| Compound | Space group | System | Method | Volume [Å³/atom] |
|---|---|---|---|---|
| K2HfH6 | P-62m | +1.5% biaxial strain in the (0001) plane | PET-MAD-S 1.6 (machine-learned potential) | 12.7 |
| HfTiSe2Te2 | #164 | uniaxial strain ∥ [11-20]: +1% | HSE06+D3(BJ) | 23.9 |